DFT results

At the HSE06 hybrid DFT level, a (001) slab of SrMg₂O₃ [#71] (terminated by Mg over O, from the bulk band edges) shows an electron affinity of 0.31 eV. According to r²SCAN+rVV10, a (010) slab of ordered SrTe₀.₇₅S₀.₂₅ [#13] (terminated by 2 Te over 2 Sr, from the bulk band edges) has an electron affinity of 2.81 eV. At the HSE06 hybrid DFT level, the (10-1) surface of Sb3AsTe6 [P21/m] (ending in Te over Sb, Te and Sb, from the bulk band edges) shows an electron affinity of 4.36 eV. At the HSE06 hybrid DFT level, a (110) slab of ordered CuGaTe₁.₅Se₀.₅ [#5] (terminated by Cu over Te and Cu, from the bulk band edges) shows an electron affinity of 3.79 eV. According to r2SCAN meta-GGA, the (001) surface of MgCdSi2P4 [I-4] (ending in half a plane of P over CdSi, from the bulk band edges) has an electron affinity of 4.27 eV. At the r2SCAN meta-GGA level, a (100) slab of PbGaO(BO₃) [#62] (terminated by O (out of 3 O) over B, 2 O (out of 3 O) and O, from the bulk band edges) shows an electron affinity of 3.57 eV. At the HSE06 hybrid DFT level, a (101̄1) slab of BaPdTe [#194] (terminated by half a layer of Ba over Pd, from the bulk band edges) shows an electron affinity of 1.77 eV. At the HSE06 hybrid DFT level, a (101̄4) slab of dolomite-type SrSn(BO₃)₂ (terminated by O over O and B, from the bulk band edges) shows an electron affinity of 2.09 eV. At the r²SCAN+rVV10 level, the (101) surface of In3GaSb4 [I-42m] (ending in half a plane of In over Sb, from the bulk band edges) shows an electron affinity of 4.36 eV. According to r2SCAN meta-GGA, a (311) slab of spinel CoRh₂S₄ (terminated by 3 S over S, from the bulk band edges) has an electron affinity of 5.11 eV. At the r2SCAN meta-GGA level, the (210) surface of KH [Fm-3m] (ending in half a plane of KH over KH, from the bulk band edges) shows an electron affinity of 0.24 eV. At the HSE06 hybrid DFT level, the (001) surface of Cu2InGaTe4 [I-4] (ending in half a plane of CuIn over 2 Te, from the bulk band edges) shows an electron affinity of 3.56 eV. At the r²SCAN+rVV10 level, a (010) slab of CsFe₂Se₃ [#63] (terminated by Cs over Se, from the bulk band edges) shows an electron affinity of 3.38 eV. According to HSE06 hybrid DFT, the (112) surface of Sr2ZnF6 [Cmce] (ending in F (out of SrF2) over F and Sr, from the bulk band edges) has an electron affinity of 1.25 eV. According to r2SCAN meta-GGA, a (101) slab of Cu₂InO₄ [#88] (terminated by O over InO, from the bulk band edges) has an electron affinity of 5.42 eV. According to HSE06 hybrid DFT, a (101) slab of Cu₂CdGeTe₄ [#121] (terminated by half a layer of Cd over Te, from the bulk band edges) has an electron affinity of 4.43 eV. According to HSE06 hybrid DFT, a (100) slab of Ba₂HgS₃ [#62] (terminated by Ba over S, from the bulk band edges) has an electron affinity of 2.74 eV. At the r²SCAN+U level, a (010) slab of Sr₄CoHfO₈ [#65] (terminated by O over O and 2 Sr, from the bulk band edges) shows an electron affinity of 2.43 eV. At the r2SCAN meta-GGA level, the (110) surface of chalcopyrite AgAlS2 [I-42d] (ending in S over AgAl, from the bulk band edges) shows an electron affinity of 3.87 eV. According to HSE06 hybrid DFT, a (101) slab of triclinic CuWO₄ (terminated by O over O, from the bulk band edges) has an electron affinity of 5.85 eV. At the r²SCAN+U level, a (001) slab of NbVO₄ [#12] (terminated by 2 O over V, from the bulk band edges) shows an electron affinity of 3.75 eV. At the r²SCAN+rVV10 level, a (510) slab of IrF₅ [#15] (terminated by F over half a layer of F, half a layer of F, F, 2 Ir and 4 F, from the bulk band edges) shows an electron affinity of 8.23 eV. According to HSE06 hybrid DFT, a (010) slab of ordered GeTe₀.₈S₀.₂ [#44] (terminated by GeS over Ge, from the bulk band edges) has an electron affinity of 3.71 eV. According to r2SCAN meta-GGA, a (201) slab of cubic Sc₂O₃ [#206] (terminated by O over Sc, ScO₂, 2 O and O, from the bulk band edges) has an electron affinity of 2.23 eV. According to r²SCAN+rVV10, a (311) slab of cubic K₂SnBr₆ (terminated by Br (out of KBr₃) over KBr₂ (out of KBr₃) and Sn, from the bulk band edges) has an electron affinity of 5.38 eV. According to HSE06 hybrid DFT, a (101) slab of beta-BaZn₂P₂ (terminated by P over Zn, from the bulk band edges) has an electron affinity of 4.27 eV. At the r2SCAN meta-GGA level, a (010) slab of Nb₂Te₃O₁₁ [#18] (terminated by O over Te, from the bulk band edges) shows an electron affinity of 4.61 eV. At the HSE06 hybrid DFT level, a (010) slab of Sr₅CaSe₆ [#12] (terminated by Sr₂Se₂ over SrCaSe₂, from the bulk band edges) shows an electron affinity of 1.94 eV. According to HSE06 hybrid DFT, a (100) slab of melilite-type Sr₂ZnGe₂O₇ (terminated by O over Sr, from the bulk band edges) has an electron affinity of 3.24 eV. At the r²SCAN+rVV10 level, a (100) slab of BaAl₂Se₄ [#125] (terminated by 2 Se over BaAl₂, from the bulk band edges) shows an electron affinity of 2.89 eV. According to HSE06 hybrid DFT, the (-111) surface of NdCuW2O8 [P-1] (ending in O over O, from the bulk band edges) (remark: 4f levels left out) has an electron affinity of 4.06 eV. At the HSE06 hybrid DFT level, a (110) slab of In₂Te₃ [#44] (terminated by Te over In, from the bulk band edges) shows an electron affinity of 4.54 eV.